## Ba2Te7O16 in Cm
DFT (r2SCAN) results
V/N: 20 Å^3/atom

## orthorhombic AgTiO(AsO4) in #33, (0 1 1) face
r2SCAN+rVV10 results
remark: may be polar
surface energy per unit area: 1.1 J/m²

## rhombohedral Sr2Hf7O16 in #148
hybrid DFT (HSE06) results
theoretical bandgap energy: 6.1 eV

## LiMgCoNiGe2 in P4mm
DFT (r2SCAN) results
modulus of elasticity in shear: 33 GPa
tensile modulus: 87 GPa

## monoclinic Hg2Si3O8 in #14
DFT (r2SCAN) results
V/N: 18 Å^3/atom

## BeSnN2 in I-42d, temperature: 300, mass of: Be, mass: 65.4
Boltzmann equation in r2SCAN+rVV10, with Be's mass set to 65.4 results
relative coherence contribution to the lattice thermal conductivity at 300 K (BTE, r2SCAN, one element's mass changed): 0.81 %
relative weight of four-phonon processes in the scattering of heat-conducting phonons at 300 K after changing the mass of one atomic species (r2SCAN Boltzmann transport): 3.6 %
mean free path above which phonons carry half of the heat at 300 K (Boltzmann transport equation, r²SCAN, altered mass for one element): 83.2 nm
lattice thermal conductivity along the a axis at 300 K from the Boltzmann transport equation in r2SCAN with the atomic mass of one element changed: 26.24 W m-1 K-1
κL along b at 300 K (r2SCAN, phonon BTE, modified mass for one element): 26.24 W m-1 K-1
κL along c at 300 K (r2SCAN BTE, mass of one atomic species changed): 24.35 W m-1 K-1

## monoclinic LiMg11HgAu5Al6O24 in #10
hybrid DFT (HSE06) results
theoretical Eg (with SOC): 1.79 eV

## tetragonal KTeO3 in #79, gap: G0W0
G0W0 from r2SCAN results
theoretical minimum direct G0W0 band gap without excitonic effects: 2.99 eV